[DFT-r2SCAN] Cu4O(PO4)2 [P-1]: total magnetic moment per atom = 0.0 μ_B/atom
[r2SCAN+rVV10] Br6Cs3InRb2 [#12]: energy separation ΔE to the next valence band = 1.29 eV
[DFT-r2SCAN] silicon hexaboride (SiB6) [#166]: Si 3p PDOS per atom integrated over occupied states = 2.2, normalized first moment of the occupied Si 3p projected density of states about E_F = -2.62 eV, B 2p PDOS per atom integrated over occupied states = 2.4, normalized first moment of the occupied B 2p projected density of states about E_F = -4.30 eV
[DFT-r2SCAN] Cd2LaLiO4 [#63]: heat of formation = -2.1 eV per atom
[DFT-r2SCAN] W13Mn3 [Amm2]: W 5d partial density of states at the Fermi level per eV per W atom = 0.35, Mn 3d partial density of states at the Fermi level per eV per Mn atom = 0.53
[r2SCAN+rVV10] C18H26CuN4O8S2 [#2]: saturation magnetic polarisation J_s = 0.022 T
[DFT-HSE06] BeBr10Y6 [#2]: calculated E_g = 0.0 eV
[r2SCAN+rVV10 shifted to the HSE06 gap] GeHSe [Immm]: calculated absorption onset relative to the band gap = 0.08 eV, optical absorption edge at 10 μm⁻¹ (direct transitions only) = 1.62 eV, ideal PCE at 0.5 μm absorber thickness (direct transitions only) = 30.9 %
[DFT-r2SCAN] diplatinum silicide (Pt2Si) [#189]: C_abs/V of a small sphere in water (400–700 nm) = 12 μm²/μm³, C_abs/V of a small sphere in water (700–1350 nm) = 3.3 μm²/μm³
[r2SCAN+U] RbCeCoF6 [Imma]: Co 3d PDOS per atom integrated over occupied states = 7.1, DOS-weighted average of E − E_VBM over occupied Co 3d states = -3.60 eV, F 2p PDOS per atom integrated over occupied states = 5.6, DOS-weighted average of E − E_VBM over occupied F 2p states = -5.21 eV
[DFT-r2SCAN] Mn2AgAu8 [C2/m]: average volume per atom = 17 Å^3/atom
[DFT-r2SCAN] Au2InPt [#119]: wavelength of the reflectance dip = 620 nm, reflectance at the dip = 49 %